DFT results

Compound  System  Theory  Remark  Mean Cl-Mg ICOHP (added Cl bonded to 2 Mg) [eV]  Mean Cl-Mg bond order ICOBI (added Cl bonded to 2 Mg)
MgO(100), starting from the clean surface, with 2.8 O per nm² each exchanged for 2 Cl  surface area of 1.41 nm² per cell  r²SCAN+rVV10  a rebuilt layer, which a real surface needn't reach; from a provisional projection  -1.43  0.19